Relaxed structures from a DFT study of Ru substituting for Sc at the coincidence interface of Al3Sc(111) with N-terminated wurtzite AlN(000-1)

They can include metastable forms and reference structures, such as a clean host or a free molecule. Learned potentials proposed many of the starting structures, and made any amorphous part.

A periodic cell (Al133N52RuSc26), relaxed in r2SCAN with the first 42 atoms held:
212
Lattice="11.5584 0 0 -5.7792 10.0099 0 0.4357 -1.8215 26.6868" pbc="T T T"
Al 9.463 2.091 21.524
N 1.896 -0.734 21.646
N 5.02 0.044 21.645
N 8.093 0.797 21.587
N -0.288 1.554 21.588
N 5.932 3.157 21.632
N -2.54 3.924 21.591
N 0.586 4.606 21.641
N 3.678 5.422 21.628
N -1.651 6.96 21.646
N 4.521 8.515 21.634
N 2.839 2.342 21.706
N 6.767 6.238 21.708
N 1.432 7.695 21.701
Al 0.093 -0.245 22.242
Al 3.24 0.523 22.241
Al 6.345 1.363 22.238
Al 4.173 3.673 22.249
Al -1.172 5.153 22.244
Al 1.919 5.875 22.246
Al 4.947 6.727 22.242
Al -3.413 7.491 22.241
Al -0.34 8.261 22.237
Al 8.54 -0.987 22.253
Al 1.031 2.829 22.266
Al 7.252 4.425 22.26
Al 2.216 -0.417 24.783
Al 5.123 -0.433 24.786
Al 5.075 4.538 24.823
Al 2.209 4.629 24.821
Al -2.12 7.066 24.789
Al 3.72 7.064 24.816
Al 8.05 -0.421 24.884
Al 10.939 -0.405 24.853
Al 6.552 2.018 24.858
Al 0.74 2.106 24.886
Sc 3.612 2.074 24.883
Al 7.989 4.525 24.888
Al -0.712 4.599 24.859
Sc 6.587 7.032 24.88
Sc 0.801 7.121 24.885
Sc 9.444 2.069 24.973
Al 3.246 2.218 0.539
Al 4.68 4.711 0.522
Al 1.782 4.75 0.543
Al 0.337 7.239 0.524
Al 6.114 7.207 0.538
Al -3.979 9.74 0.535
Al -1.103 9.731 0.54
Al 1.818 9.729 0.543
Al 4.697 9.737 0.523
Sc 0.378 2.25 0.576
Sc 6.137 2.191 0.578
Al 9.038 2.214 0.578
Al 7.553 4.712 0.576
Al -1.1 4.75 0.577
Sc -2.573 7.238 0.581
Sc 3.238 7.228 0.577
Sc 9.034 0.548 2.926
Al 0.361 0.563 2.915
Sc 3.247 0.554 2.92
Al 6.142 0.55 2.928
Al 4.692 3.05 2.928
Al 7.579 3.046 2.948
Al -1.087 3.062 2.94
Al 1.806 3.068 2.919
Al -2.542 5.563 2.946
Sc 0.357 5.576 2.923
Al 3.24 5.562 2.929
Sc 6.122 5.555 2.922
Al -3.983 8.057 2.912
Al -1.092 8.067 2.927
Al 1.803 8.069 2.929
Al 4.683 8.057 2.918
Sc 6.149 8.884 5.242
Al 1.807 1.389 5.274
Al 4.705 1.385 5.301
Al 7.601 1.379 5.323
Al 10.48 1.388 5.292
Al 0.356 3.914 5.29
Sc 3.242 3.897 5.293
Al 6.137 3.891 5.318
Sc 9.025 3.892 5.327
Al -1.086 6.399 5.304
Al 1.798 6.408 5.312
Al 4.691 6.394 5.302
Al 7.561 6.381 5.306
Al -2.523 8.877 5.284
Sc 0.379 8.905 5.296
Al 3.262 8.897 5.311
Al 1.838 -0.249 7.62
Al 10.501 -0.236 7.616
Sc 0.389 2.289 7.612
Al 4.648 -0.303 7.652
Al 3.271 2.17 7.673
Sc 6.157 2.19 7.671
Al -1.09 4.716 7.714
Al 1.822 4.725 7.7
Al 4.71 4.722 7.688
Al 7.572 4.684 7.738
Sc -2.6 7.172 7.669
Al 0.327 7.243 7.691
Sc 3.24 7.216 7.679
Al 6.106 7.282 7.681
Al 9.063 2.155 7.751
Al 7.672 -0.248 7.857
Al 0.564 0.673 9.823
Al 4.723 2.906 9.937
Al -1.325 8.098 9.926
Al 5.825 0.395 10.033
Al 2.034 3.018 10.029
Al -4.11 8.318 10.032
Al 4.474 8.452 10.017
Al -1.122 2.848 10.063
Al -2.549 5.476 10.114
Sc 0.375 5.465 10.116
Al 3.297 5.592 10.061
Sc 6.159 5.653 10.105
Al 1.705 8.094 10.057
Al 7.552 2.94 10.198
Ru 8.224 0.53 10.833
Sc 3.255 0.541 11.977
Sc -0.019 -0.399 12.283
Al 0.709 2.701 12.318
Sc 3.774 3.895 12.285
Al -3.294 7.306 12.311
Sc -0.033 8.4 12.295
Al 6.391 1.409 12.368
Al 9.334 2.155 12.444
Al 7.461 4.486 12.422
Al -1.28 4.954 12.434
Al 1.92 6.245 12.436
Al 4.756 6.728 12.417
Al 2.908 8.842 12.518
N 3.216 0.549 14.157
N 6.36 1.35 14.304
N 0.969 2.858 14.275
N 4.087 3.642 14.34
N 7.224 4.411 14.34
N -3.439 7.453 14.253
N 8.56 -0.978 14.445
N 0.111 -0.237 14.371
N 9.429 2.069 14.375
N -1.211 5.16 14.357
N 1.886 5.931 14.377
N 4.995 6.703 14.369
N -0.322 8.263 14.359
Al 1.916 -0.741 14.793
Al 4.984 0.064 14.796
Al 2.759 2.322 14.796
Al 5.871 3.141 14.833
Al 6.772 6.204 14.841
Al -1.651 6.97 14.835
Al 8.112 0.808 14.905
Al -0.345 1.562 14.862
Al -2.557 3.877 14.869
Al 0.566 4.65 14.851
Al 3.659 5.436 14.896
Al 1.446 7.731 14.893
Al 4.56 8.491 14.899
N 1.919 -0.742 16.715
N 4.994 0.057 16.719
N 2.776 2.326 16.711
N 5.89 3.128 16.744
N 6.788 6.21 16.748
N -1.668 6.968 16.745
N 8.112 0.818 16.823
N -0.336 1.578 16.792
N -2.552 3.878 16.8
N 0.567 4.642 16.759
N 3.669 5.425 16.791
N 1.437 7.726 16.786
N 4.562 8.495 16.794
Al 8.555 -1.011 17.296
Al 0.134 -0.242 17.265
Al 3.225 0.548 17.285
Al 6.312 1.336 17.284
Al 9.452 2.092 17.341
Al 1.024 2.857 17.285
Al 4.106 3.618 17.277
Al 7.214 4.418 17.282
Al -1.203 5.18 17.278
Al 1.887 5.934 17.309
Al 5.012 6.703 17.31
Al -3.436 7.478 17.293
Al -0.338 8.262 17.275
N 8.542 -1.023 19.197
N 0.136 -0.251 19.172
N 3.226 0.549 19.195
N 6.307 1.331 19.182
N 1.054 2.852 19.187
N 4.121 3.622 19.189
N 7.213 4.438 19.187
N -1.191 5.192 19.18
N 1.891 5.929 19.21
N 5.007 6.709 19.21
N -3.436 7.477 19.202
N -0.33 8.261 19.193
N 9.459 2.091 19.335
Al 1.905 -0.744 19.744
Al 4.996 0.038 19.743
Al 8.039 0.738 19.679
Al -0.217 1.537 19.681
Al 5.899 3.138 19.739
Al -2.569 3.995 19.683
Al 0.578 4.638 19.746
Al 3.674 5.419 19.733
Al -1.652 6.978 19.74
Al 4.549 8.501 19.736
Al 2.822 2.344 19.773
Al 6.771 6.225 19.774
Al 1.433 7.707 19.764

A periodic cell (Al133N52RuSc26), relaxed in r2SCAN with the first 42 atoms held:
212
Lattice="11.5584 0 0 -5.7792 10.0099 0 0.4357 -1.8215 26.6868" pbc="T T T"
Al 9.463 2.091 21.524
N 1.896 -0.734 21.646
N 5.02 0.044 21.645
N 8.093 0.797 21.587
N -0.288 1.554 21.588
N 5.932 3.157 21.632
N -2.54 3.924 21.591
N 0.586 4.606 21.641
N 3.678 5.422 21.628
N -1.651 6.96 21.646
N 4.521 8.515 21.634
N 2.839 2.342 21.706
N 6.767 6.238 21.708
N 1.432 7.695 21.701
Al 0.093 -0.245 22.242
Al 3.24 0.523 22.241
Al 6.345 1.363 22.238
Al 4.173 3.673 22.249
Al -1.172 5.153 22.244
Al 1.919 5.875 22.246
Al 4.947 6.727 22.242
Al -3.413 7.491 22.241
Al -0.34 8.261 22.237
Al 8.54 -0.987 22.253
Al 1.031 2.829 22.266
Al 7.252 4.425 22.26
Al 2.216 -0.417 24.783
Al 5.123 -0.433 24.786
Al 5.075 4.538 24.823
Al 2.209 4.629 24.821
Al -2.12 7.066 24.789
Al 3.72 7.064 24.816
Al 8.05 -0.421 24.884
Al 10.939 -0.405 24.853
Al 6.552 2.018 24.858
Al 0.74 2.106 24.886
Sc 3.612 2.074 24.883
Al 7.989 4.525 24.888
Al -0.712 4.599 24.859
Sc 6.587 7.032 24.88
Sc 0.801 7.121 24.885
Sc 9.444 2.069 24.973
Al 3.233 2.239 0.547
Al 4.67 4.732 0.529
Al 1.773 4.77 0.547
Al 6.104 7.231 0.549
Al 0.325 7.26 0.53
Al -3.992 9.763 0.544
Al -1.119 9.756 0.542
Al 1.808 9.754 0.544
Al 4.69 9.76 0.528
Sc 6.126 2.214 0.585
Al 9.027 2.237 0.585
Sc 0.362 2.273 0.589
Al 7.543 4.734 0.584
Al -1.112 4.769 0.584
Sc -2.585 7.261 0.587
Sc 3.229 7.253 0.585
Al 0.34 0.603 2.942
Sc 3.224 0.601 2.934
Al 6.118 0.597 2.933
Sc 9.013 0.59 2.931
Al 1.785 3.106 2.936
Al 4.673 3.091 2.941
Sc 0.337 5.61 2.929
Al 3.221 5.599 2.937
Sc 6.102 5.596 2.931
Al -4.006 8.106 2.933
Al -1.117 8.108 2.935
Al 1.784 8.107 2.931
Al 4.67 8.102 2.937
Al -1.108 3.104 2.963
Al 7.557 3.092 2.965
Al -2.563 5.599 2.961
Al 7.567 1.445 5.329
Al 10.447 1.449 5.329
Al 1.77 1.458 5.318
Al 4.674 1.457 5.316
Al 6.108 3.945 5.327
Al 0.333 3.967 5.335
Sc 3.212 3.958 5.307
Al 7.542 6.446 5.31
Al -1.108 6.455 5.31
Al 1.779 6.458 5.306
Al 4.665 6.45 5.318
Al -2.561 8.959 5.298
Sc 0.34 8.96 5.287
Al 3.228 8.961 5.314
Sc 6.111 8.953 5.305
Sc 9.005 3.951 5.381
Sc -2.628 7.287 7.647
Al 0.3 7.32 7.621
Al 4.612 -0.208 7.672
Al 7.514 -0.244 7.695
Al 10.449 -0.174 7.694
Al 1.797 -0.146 7.691
Sc 0.319 2.341 7.703
Al 3.21 2.275 7.721
Sc 6.161 2.273 7.717
Al 1.781 4.812 7.715
Al 4.661 4.77 7.696
Al 7.574 4.786 7.739
Sc 3.235 7.303 7.696
Al 6.103 7.329 7.703
Al 9.02 2.321 7.778
Al -1.097 4.83 7.753
Ru 0.375 5.841 9.632
Al 4.658 2.998 9.921
Al -1.219 8.141 9.855
Al 5.923 0.421 10.05
Al 0.42 0.75 9.998
Al 1.691 8.027 10.03
Al -4.025 8.362 10.031
Sc 8.896 0.574 10.068
Al 1.868 3.269 10.124
Al 3.211 5.59 10.099
Sc 6.182 5.705 10.066
Al 4.645 8.157 10.069
Al 7.678 3.159 10.21
Al -2.438 5.658 10.153
Al -0.943 3.375 10.373
Sc 3.234 0.508 12.011
Sc 0.14 -0.66 12.331
Al -0.905 5.467 12.316
Al -3.074 7.38 12.298
Sc -0.034 8.357 12.309
Al 6.225 1.639 12.367
Al 9.726 1.782 12.394
Al 0.865 2.419 12.413
Sc 3.815 3.751 12.365
Al 6.731 4.333 12.4
Al 1.816 6.137 12.372
Al 4.739 6.562 12.392
Al 2.983 8.832 12.391
N 3.248 0.509 14.186
N -1.179 5.119 14.236
N -3.412 7.424 14.235
N 6.369 1.299 14.295
N 9.463 2.049 14.28
N 0.999 2.793 14.327
N 7.24 4.386 14.261
N 1.899 5.891 14.345
N 4.997 6.662 14.336
N 2.791 8.991 14.346
N 0.136 -0.306 14.412
N 4.076 3.605 14.429
N -0.293 8.256 14.376
Al 1.95 -0.783 14.821
Al 5.013 0.035 14.826
Al 8.124 0.778 14.841
Al 2.776 2.272 14.844
Al 5.883 3.1 14.823
Al -2.533 3.859 14.779
Al 0.579 4.597 14.832
Al 6.799 6.179 14.809
Al -1.62 6.936 14.797
Al -0.323 1.503 14.865
Al 3.659 5.4 14.909
Al 1.468 7.697 14.87
Al 4.556 8.448 14.888
N 1.937 -0.773 16.732
N 5.008 0.033 16.737
N 2.786 2.29 16.747
N 5.915 3.105 16.736
N -2.538 3.858 16.732
N 0.573 4.619 16.742
N 6.798 6.185 16.72
N -1.651 6.933 16.717
N 8.134 0.792 16.775
N -0.335 1.548 16.79
N 3.675 5.41 16.797
N 1.458 7.705 16.765
N 4.558 8.465 16.781
Al 8.563 -1.029 17.294
Al 0.139 -0.272 17.255
Al 3.24 0.52 17.306
Al 6.335 1.314 17.272
Al 9.457 2.075 17.32
Al 1.028 2.832 17.282
Al 4.122 3.595 17.267
Al 7.232 4.396 17.263
Al -1.195 5.152 17.264
Al 1.893 5.914 17.305
Al 5.022 6.68 17.307
Al -3.419 7.445 17.284
Al -0.323 8.233 17.261
N 8.546 -1.032 19.193
N 0.139 -0.266 19.166
N 3.234 0.532 19.208
N 6.321 1.318 19.173
N 1.055 2.84 19.184
N 4.132 3.61 19.184
N 7.225 4.425 19.171
N -1.189 5.174 19.168
N 1.893 5.916 19.206
N 5.017 6.697 19.206
N -3.427 7.458 19.194
N -0.323 8.241 19.184
N 9.46 2.083 19.32
Al 1.91 -0.759 19.743
Al 5.007 0.023 19.74
Al 8.046 0.729 19.683
Al -0.216 1.525 19.677
Al 5.907 3.126 19.734
Al -2.565 3.985 19.685
Al 0.58 4.625 19.745
Al 3.68 5.407 19.73
Al -1.646 6.964 19.739
Al 4.555 8.49 19.737
Al 2.827 2.334 19.769
Al 6.779 6.212 19.773
Al 1.437 7.695 19.764

A periodic cell (Al133N52RuSc26), relaxed in r2SCAN with the first 42 atoms held:
212
Lattice="11.5584 0 0 -5.7792 10.0099 0 0.4357 -1.8215 26.6868" pbc="T T T"
Al 9.463 2.091 21.524
N 1.896 -0.734 21.646
N 5.02 0.044 21.645
N 8.093 0.797 21.587
N -0.288 1.554 21.588
N 5.932 3.157 21.632
N -2.54 3.924 21.591
N 0.586 4.606 21.641
N 3.678 5.422 21.628
N -1.651 6.96 21.646
N 4.521 8.515 21.634
N 2.839 2.342 21.706
N 6.767 6.238 21.708
N 1.432 7.695 21.701
Al 0.093 -0.245 22.242
Al 3.24 0.523 22.241
Al 6.345 1.363 22.238
Al 4.173 3.673 22.249
Al -1.172 5.153 22.244
Al 1.919 5.875 22.246
Al 4.947 6.727 22.242
Al -3.413 7.491 22.241
Al -0.34 8.261 22.237
Al 8.54 -0.987 22.253
Al 1.031 2.829 22.266
Al 7.252 4.425 22.26
Al 2.216 -0.417 24.783
Al 5.123 -0.433 24.786
Al 5.075 4.538 24.823
Al 2.209 4.629 24.821
Al -2.12 7.066 24.789
Al 3.72 7.064 24.816
Al 8.05 -0.421 24.884
Al 10.939 -0.405 24.853
Al 6.552 2.018 24.858
Al 0.74 2.106 24.886
Sc 3.612 2.074 24.883
Al 7.989 4.525 24.888
Al -0.712 4.599 24.859
Sc 6.587 7.032 24.88
Sc 0.801 7.121 24.885
Sc 9.444 2.069 24.973
Al 3.235 2.218 0.528
Al 4.674 4.714 0.517
Al 1.77 4.752 0.534
Al 0.328 7.237 0.517
Al 6.104 7.206 0.534
Al -3.991 9.74 0.528
Al -1.115 9.73 0.528
Al 1.814 9.73 0.533
Al 4.688 9.738 0.516
Sc 0.367 2.248 0.576
Sc 6.127 2.189 0.574
Al 9.03 2.214 0.572
Al -1.109 4.75 0.574
Al 7.544 4.712 0.572
Sc -2.584 7.24 0.577
Sc 3.23 7.23 0.574
Al 6.126 0.546 2.909
Sc 9.017 0.546 2.912
Al 0.341 0.556 2.913
Sc 3.228 0.556 2.888
Al -1.1 3.063 2.934
Al 1.787 3.07 2.907
Al 4.673 3.054 2.911
Al 7.565 3.05 2.932
Al -2.558 5.563 2.934
Sc 0.342 5.573 2.912
Al 3.225 5.568 2.92
Sc 6.105 5.557 2.912
Al -4.007 8.06 2.909
Al -1.108 8.065 2.913
Al 1.792 8.063 2.919
Al 4.67 8.057 2.919
Al 1.773 1.395 5.244
Al 4.683 1.392 5.243
Al -2.554 8.886 5.244
Al 7.576 1.38 5.281
Al 10.443 1.384 5.291
Al 0.338 3.909 5.284
Sc 3.224 3.901 5.268
Al 6.117 3.901 5.287
Sc 9.006 3.892 5.306
Al -1.099 6.389 5.288
Al 1.787 6.397 5.306
Al 4.666 6.397 5.304
Al 7.546 6.385 5.284
Sc 0.347 8.893 5.271
Al 3.228 8.892 5.306
Sc 6.11 8.89 5.272
Al 4.662 -0.309 7.549
Al 3.255 2.228 7.545
Al 1.761 -0.259 7.552
Sc 6.159 2.198 7.629
Sc 0.335 2.271 7.636
Sc -2.595 7.2 7.636
Al 7.518 -0.314 7.691
Al 10.45 -0.258 7.668
Al 9.005 2.216 7.684
Al -1.104 4.727 7.686
Al 1.831 4.704 7.691
Al 4.69 4.716 7.663
Al 7.556 4.725 7.686
Al 0.319 7.215 7.665
Sc 3.227 7.227 7.734
Al 6.11 7.281 7.694
Ru 3.23 0.557 9.387
Al 0.447 0.667 9.896
Al 4.709 2.91 9.876
Al -1.264 8.102 9.892
Al -3.963 8.358 10.048
Al 5.839 0.447 10.053
Sc 8.873 0.559 10.09
Al 2.017 2.878 10.051
Al -1.132 3.042 10.083
Al 7.552 3.075 10.078
Sc 0.395 5.446 10.087
Al -2.531 5.543 10.084
Al 3.308 5.485 10.068
Sc 6.185 5.666 10.091
Al 1.675 8.028 10.064
Al 4.697 8.174 10.072
Sc 0.218 -0.572 12.316
Al 6.523 1.582 12.334
Al 0.691 2.817 12.329
Sc 3.767 3.723 12.298
Al -3.264 7.213 12.314
Sc -0.064 8.519 12.302
Al 9.333 2.246 12.436
Al 7.45 4.423 12.427
Al -1.288 4.959 12.428
Al 1.928 6.202 12.417
Al 4.771 6.617 12.42
Al 2.985 8.872 12.432
N -3.429 7.46 14.242
N 6.372 1.33 14.27
N 0.992 2.857 14.264
N 0.141 -0.247 14.378
N 9.459 2.075 14.367
N 4.092 3.627 14.352
N 7.233 4.407 14.353
N -1.2 5.168 14.354
N 1.894 5.945 14.356
N 5.006 6.695 14.359
N -0.308 8.277 14.354
N 2.802 9.026 14.38
N 3.239 0.546 14.46
Al 5.881 3.128 14.835
Al 0.576 4.655 14.848
Al 6.786 6.202 14.844
Al -1.636 6.981 14.834
Al 1.964 -0.727 14.863
Al 4.978 0.076 14.863
Al 8.132 0.803 14.878
Al -0.321 1.551 14.861
Al 2.776 2.287 14.858
Al -2.542 3.88 14.874
Al 3.667 5.423 14.89
Al 1.459 7.743 14.884
Al 4.573 8.491 14.892
N 5.9 3.117 16.747
N 6.794 6.205 16.75
N -1.659 6.973 16.747
N 1.904 -0.771 16.777
N 5.043 0.045 16.776
N 8.131 0.813 16.805
N -0.32 1.577 16.794
N 2.775 2.361 16.768
N -2.541 3.878 16.802
N 0.575 4.649 16.756
N 3.678 5.428 16.786
N 1.454 7.727 16.777
N 4.562 8.494 16.786
Al 3.236 0.548 17.246
Al 8.563 -1.011 17.299
Al 0.136 -0.248 17.279
Al 6.337 1.332 17.301
Al 9.466 2.089 17.335
Al 1.029 2.866 17.304
Al 4.115 3.623 17.291
Al 7.22 4.413 17.28
Al -1.195 5.184 17.277
Al 1.899 5.935 17.307
Al 5.018 6.704 17.308
Al -3.431 7.467 17.314
Al -0.32 8.257 17.292
N 8.545 -1.023 19.199
N 0.131 -0.25 19.184
N 3.232 0.549 19.187
N 6.322 1.336 19.194
N 1.05 2.856 19.201
N 4.133 3.628 19.2
N 7.218 4.437 19.186
N -1.185 5.19 19.181
N 1.897 5.929 19.209
N 5.012 6.71 19.21
N -3.429 7.467 19.218
N -0.321 8.251 19.206
N 9.463 2.09 19.334
Al 1.913 -0.741 19.734
Al 4.999 0.038 19.733
Al 8.046 0.738 19.684
Al -0.216 1.538 19.685
Al 5.906 3.139 19.742
Al -2.564 3.993 19.68
Al 0.581 4.64 19.748
Al 3.679 5.42 19.735
Al -1.647 6.974 19.745
Al 4.553 8.501 19.739
Al 2.827 2.34 19.762
Al 6.774 6.222 19.775
Al 1.438 7.705 19.767

A periodic cell (Al133N52RuSc26), relaxed in r2SCAN with the first 42 atoms held:
212
Lattice="11.5584 0 0 -5.7792 10.0099 0 0.4357 -1.8215 26.6868" pbc="T T T"
Al 9.463 2.091 21.524
N 1.896 -0.734 21.646
N 5.02 0.044 21.645
N 8.093 0.797 21.587
N -0.288 1.554 21.588
N 5.932 3.157 21.632
N -2.54 3.924 21.591
N 0.586 4.606 21.641
N 3.678 5.422 21.628
N -1.651 6.96 21.646
N 4.521 8.515 21.634
N 2.839 2.342 21.706
N 6.767 6.238 21.708
N 1.432 7.695 21.701
Al 0.093 -0.245 22.242
Al 3.24 0.523 22.241
Al 6.345 1.363 22.238
Al 4.173 3.673 22.249
Al -1.172 5.153 22.244
Al 1.919 5.875 22.246
Al 4.947 6.727 22.242
Al -3.413 7.491 22.241
Al -0.34 8.261 22.237
Al 8.54 -0.987 22.253
Al 1.031 2.829 22.266
Al 7.252 4.425 22.26
Al 2.216 -0.417 24.783
Al 5.123 -0.433 24.786
Al 5.075 4.538 24.823
Al 2.209 4.629 24.821
Al -2.12 7.066 24.789
Al 3.72 7.064 24.816
Al 8.05 -0.421 24.884
Al 10.939 -0.405 24.853
Al 6.552 2.018 24.858
Al 0.74 2.106 24.886
Sc 3.612 2.074 24.883
Al 7.989 4.525 24.888
Al -0.712 4.599 24.859
Sc 6.587 7.032 24.88
Sc 0.801 7.121 24.885
Sc 9.444 2.069 24.973
Al 3.233 2.201 0.546
Al 4.671 4.696 0.533
Al 0.324 7.225 0.532
Al 6.104 7.194 0.547
Al -3.991 9.724 0.547
Al -1.119 9.717 0.547
Al 1.808 9.715 0.549
Al 4.688 9.722 0.529
Sc 0.362 2.233 0.59
Sc 6.125 2.176 0.59
Al 9.027 2.2 0.583
Al -1.112 4.733 0.589
Al 1.771 4.734 0.551
Al 7.543 4.697 0.586
Sc -2.584 7.222 0.594
Sc 3.227 7.214 0.587
Al 0.342 0.532 2.939
Sc 3.226 0.526 2.94
Al 6.115 0.525 2.946
Sc 9.011 0.518 2.934
Al 1.785 3.037 2.935
Al 4.674 3.019 2.945
Sc 0.336 5.546 2.936
Al 3.222 5.535 2.942
Sc 6.104 5.529 2.937
Al -4.002 8.033 2.94
Al -1.118 8.037 2.949
Al 1.781 8.037 2.942
Al 4.669 8.028 2.936
Al -1.107 3.036 2.964
Al 7.558 3.022 2.968
Al -2.561 5.537 2.973
Al 4.675 1.346 5.335
Al 7.557 1.344 5.331
Al 10.445 1.344 5.322
Al 1.775 1.352 5.313
Al 0.333 3.867 5.32
Sc 3.222 3.853 5.298
Al 6.11 3.851 5.337
Al 4.67 6.349 5.327
Al 7.55 6.349 5.346
Al -1.117 6.355 5.342
Al 1.772 6.355 5.329
Al -2.561 8.837 5.331
Al 3.221 8.845 5.316
Sc 0.332 8.852 5.311
Sc 6.11 8.851 5.29
Sc 8.998 3.849 5.377
Al 7.518 -0.36 7.695
Al 1.799 -0.286 7.673
Al 4.603 -0.35 7.72
Al 10.453 -0.305 7.664
Al 3.255 2.129 7.69
Sc 6.165 2.148 7.75
Sc 0.327 2.223 7.673
Al 9.01 2.175 7.737
Al 4.679 4.648 7.693
Al -1.118 4.671 7.739
Al 1.81 4.656 7.688
Al 0.296 7.173 7.712
Sc 3.223 7.179 7.724
Al 6.112 7.23 7.697
Al 7.558 4.673 7.756
Sc -2.587 7.142 7.782
Al 0.408 0.594 9.9
Al 5.9 0.285 10.016
Al 4.715 2.796 10.048
Al 2.006 2.909 10.033
Al 1.709 7.948 10.034
Al -4.051 8.298 10.047
Sc 8.888 0.481 10.059
Sc 0.405 5.374 10.069
Al 3.264 5.498 10.062
Sc 6.107 5.591 10.069
Al 4.646 8.101 10.08
Al -1.139 2.987 10.173
Al -1.269 7.949 10.225
Al 7.511 2.935 10.325
Al -2.571 5.442 10.267
Sc 3.261 0.491 11.981
Ru 0.315 8.571 12
Sc 0.066 -0.577 12.333
Al 0.751 2.578 12.332
Sc 3.614 3.862 12.317
Al -3.298 7.329 12.343
Al 6.479 1.129 12.406
Al 9.633 1.735 12.411
Al 6.89 4.515 12.398
Al -0.961 5.777 12.389
Al 1.791 6.325 12.409
Al 4.74 6.593 12.398
Al 2.801 8.972 12.5
N 3.239 0.557 14.159
N -1.197 5.241 14.236
N 6.387 1.357 14.31
N 9.458 2.117 14.289
N 0.999 2.878 14.267
N 4.095 3.651 14.346
N 7.229 4.421 14.256
N 1.892 5.973 14.333
N 5.003 6.723 14.345
N -3.432 7.477 14.267
N -0.294 8.285 14.343
N 8.6 -0.952 14.437
N 0.127 -0.242 14.405
Al 1.939 -0.721 14.81
Al 5.024 0.035 14.756
Al -0.316 1.574 14.841
Al 2.781 2.319 14.807
Al 5.878 3.129 14.821
Al -2.527 3.928 14.779
Al 0.572 4.679 14.803
Al 6.783 6.226 14.835
Al -1.623 7.039 14.832
Al 8.14 0.84 14.9
Al 3.658 5.456 14.881
Al 1.432 7.784 14.851
Al 4.566 8.5 14.92
N 1.935 -0.728 16.725
N 5.008 0.069 16.708
N 2.787 2.337 16.714
N 5.908 3.144 16.728
N -2.535 3.907 16.725
N 0.568 4.663 16.72
N 6.797 6.215 16.733
N -1.654 6.988 16.737
N 8.137 0.843 16.809
N -0.329 1.596 16.772
N 3.673 5.44 16.775
N 1.454 7.747 16.767
N 4.574 8.5 16.804
Al 8.565 -0.999 17.289
Al 0.145 -0.227 17.257
Al 3.247 0.559 17.285
Al 6.324 1.345 17.268
Al 9.467 2.121 17.326
Al 1.031 2.877 17.269
Al 4.117 3.632 17.266
Al 7.232 4.426 17.269
Al -1.194 5.199 17.263
Al 1.889 5.956 17.291
Al 5.019 6.708 17.311
Al -3.424 7.489 17.289
Al -0.319 8.281 17.268
N 8.547 -1.013 19.192
N 0.141 -0.239 19.167
N 3.234 0.557 19.195
N 6.316 1.339 19.171
N 1.058 2.864 19.174
N 4.13 3.63 19.18
N 7.227 4.442 19.174
N -1.188 5.196 19.167
N 1.894 5.935 19.197
N 5.014 6.712 19.209
N -3.432 7.481 19.197
N -0.323 8.267 19.189
N 9.465 2.107 19.321
Al 1.911 -0.736 19.742
Al 5.004 0.044 19.741
Al 8.044 0.747 19.675
Al -0.212 1.548 19.679
Al 5.906 3.142 19.735
Al -2.561 4.003 19.689
Al 0.582 4.646 19.744
Al 3.676 5.424 19.732
Al -1.646 6.985 19.738
Al 4.555 8.509 19.733
Al 2.827 2.352 19.768
Al 6.777 6.228 19.774
Al 1.438 7.714 19.762
